Simulation summary

crystal, system, functional, remark, "energy of removal at the most favourable site found, using surface ligands where any are needed [eV]"
"initially bare Si0.5Ge0.5(100), with buckled dimers (p(2×2)), after adsorbing 9.8 Br per nm²", "removal of one surface atom as GeBr(g), 1.23 nm² cell", r²SCAN+rVV10, "not checked against measurements; a rebuilt layer, which a real surface needn't reach; an upper bound; one random arrangement of the alloy", 4.57